First-principles data

1. Nb3W5 in Im-3m, cubic, neutral missing tungsten atom (v_W) (next to 8 W), supercell size: 32 atoms: HSE06 hybrid DFT N(E) within ~0.4 eV of E_F 0.570 states/eV per atom
2. Fe2NiPt in I4/mmm, tetragonal: DFT (PBEsol) N(E) within ~0.4 eV of E_F 0.807 states/eV per atom, spin polarization around the Fermi energy -21.68 %, largest atomic spin magnetic moment 2.731 Bohr magnetons
3. As2CaSb2Sr7 in Imma, orthorhombic, two widely spaced dopants: DFT (PBEsol) N(E) within ~0.4 eV of E_F 0.536 states/eV per atom, E(pair) − E(isolated defects) -0.030 eV
4. IrTiZr in C2/m, monoclinic: HSE12 N(E) within ~0.4 eV of E_F 0.494 states/eV per atom